Computed values

a freestanding (011)-oriented HfO2 thin film 8 cation layers thick, cut from the ferroelectric orthorhombic Pca2_1 phase (without surface passivation, polar axis along [001], surfaces designated by the film's polarization as cut) was studied in r2SCAN+rVV10 (remark: not checked against measurements; the film left that phase as it relaxed, and what it became depends on the search), where its mean cation–O bond length for 3-coordinate O on the negatively polarized surface equals 2.14 Å and its mean Bader charge on O atoms coordinated to 3 cations on the negatively poled surface equals -1.31 e.

a symmetric [1-10] tilt grain boundary on the (112) plane of C11b MoSi2 containing Cl in place of Mo (solute coverage of 1.22 nm⁻²) was studied in r2SCAN + Landauer transport (remark: this method missed its lab check on pure metals' clean boundaries; may not be converged; sensitive to the cell, as the crystal has few channels), where its solute contribution to the specific grain boundary resistance equals 6 fΩ m², its areal resistance equals 20.9 fΩ m², its mean probability of electron backscattering at the interface equals 73.0 % and its specific Landauer conductance (per unit area) equals 0.03502 ×10¹⁵ S/m².

CH2CCC* dissociation into CH2C* and C2* on Ru(10-15) was studied in optB88-vdW//rev-vdW-DF2 (remark: the same calculation in rev-vdW-DF2 missed its lab check), where its energy barrier for the surface reaction from the adsorbed initial state equals 1.05 eV.

In2O3:Mo (Ia-3, 6.25% of In sites, [Mo] = 1.9×10²¹ cm⁻³) (ordered array of neutral impurities, 6 nearest-neighbor O, pure host's r2SCAN lattice, local symmetry -3, spin-orbit coupling neglected) was studied in r²SCAN (remark: not checked against measurements; another form is close in energy, and other methods may prefer it; one dopant per cell can't show mixed charge states; dopant states pin the Fermi level, so the carrier count is an estimate), where its number of free electrons per dopant atom equals 0.11.

Within LAK on r2SCAN geometries, a Ga atom (bonded to 5 O; 3.67 Å from the defect) at an O vacancy holding one H (charge -1; as H on metal; the missing O was bonded to 3 In and 1 Zn; nearest metals In at 2.1 Å, Zn at 2.3 Å, In at 2.5 Å, In at 2.8 Å and Ga at 3.0 Å) in amorphous InGaZnO4 (remark: such values missed their lab check; a learned potential made the glass; it may ionize in a larger cell; metals trap two of the electrons, and in HSE06 such forms are almost never as stable as charge +1; includes a lasting rearrangement of the glass) is found to have a ⁷¹Ga NMR quadrupolar coupling parameter C_Q of -24.6 MHz.

the reaction SiCl3Br(g) → SiCl2Br(g) + Cl(g) was studied in B2GP-PLYP-D3(BJ)//ωB97X-D3(BJ) (remark: not checked against measurements), where its bond dissociation energy D_0 equals 4.53 eV.

an α-In2Se3 homobilayer in the AcBbA BcCaB configuration with both tetrahedrally coordinated sides at the interface (+4% equibiaxial strain, bottom-up stacking notation, uppercase anions) was studied in optB86b-vdW (remark: not checked against measurements; sensitive to the choice of valence shells), where its distance from the top atomic plane of the lower layer to the bottom atomic plane of the upper layer equals 2.930 Å.

TiCl4 adsorbed on bare α-Al2O3(1-102) (coverage 0.82 per nm², intact) was studied in r2SCAN+rVV10 (remark: not checked against measurements), where its adsorption energy E_ads (negative = exothermic) equals -3.01 eV.